Simulation summary

the rubidium potassium calcium hydride RbKCaH4 (I4mm, #107) was studied in HSE06 hybrid DFT, where its calculated minimum direct band gap equals 4.522 eV.

SnHf2S4Se2 (P-3m1, #164) (strained +3.6% in shear between [0001] and [1-100]) was studied in SCAN+rVV10, where its strain energy per atom equals 0.525 meV per atom and its shearing stress equals 0.200 GPa.

the Ti-Zn-In compound Ti3Zn2In (Cmmm, #65) was studied in r²SCAN+D3(BJ), where its DOS near EF (about ±0.2 eV) equals 0.500 states/eV per atom, its near-EF spin polarization equals 16.19 % and its largest local spin magnetic moment μ_spin equals 0.894 Bohr magnetons.

ordered Hg0.25Zn0.75S (P-43m, #215) was studied in B3LYP+SOC, where its calculated minimum direct band gap equals 2.416 eV.

Within r2SCAN meta-GGA, the Mg-Pt-Pd-Ga compound MgPtPdGa (Pmmm, #47) is found to have a DOS near EF (about ±0.2 eV) of 0.367 states/eV per atom, a ⟨vF⟩ of 7.280 10⁵ m/s, a free-carrier plasma energy averaged over all directions of 7.232 eV and a direction-averaged ρλ of 9.936 10⁻¹⁶ Ω m².

Within r2SCAN meta-GGA, InAsO4 (Cmcm) is found to have a calculated E_gap of 2.32 eV.

Within HSE06 hybrid DFT, LaCu2BiO2Se2 (P4mm) is found to have an atomic volume of 17.8 Å³/atom.

Within r2SCAN meta-GGA, Ba4Se3Te (Pmmm) is found to have a hole eff. mass (directional harmonic avg.) of 0.516 mₑ.

Within BEEF-vdW, AlIn3Sb2As2 (R3m, #160) ((0001) in-plane biaxial strain of +1.2%) is found to have an atomic volume of 32.5 Å³/atom.

Within PET-OMAD-S (machine-learned potential), the Ba-Ir-Cu compound Ba2IrCu (R3m, #160) ((0001) in-plane biaxial strain of -0.75%) is found to have an atomic volume of 34.2 Å³/atom.

Within HSE06+D3(BJ), PbZrS3Se (Cmc21, #36) is found to have a calculated E_gap of 1.25 eV.

the Ca-Y-Ag-Ga compound CaYAgGa (F-43m, #216) was studied in DFT (PBEsol) (remark: without LO-TO splitting), where its highest Γ-point phonon frequency equals 196 1/cm.

Within SevenNet-l3i5 (machine-learned potential), the titanium niobium carbide TiNbC (I41md, #109) is found to have a B0 of 131 GPa.

Within SevenNet-0 (machine-learned potential), the copper gold antimonide Cu3AuSb8 (C2/m, #12) (remark: doubtful: it relaxed to a cell whose proportions differ from the given one's by over 8%) is found to have a Debye temperature (elastic) of 142.9 K.

CsLiSe (P-6m2) was studied in PET-OMAD-S (machine-learned potential), where its E_f equals -1.15 eV atom⁻¹.

Within r2SCAN meta-GGA, the silver gold aluminum oxide AgAuAl2O4 (P-6m2, #187) is found to have an E_f of -2.18 eV atom⁻¹.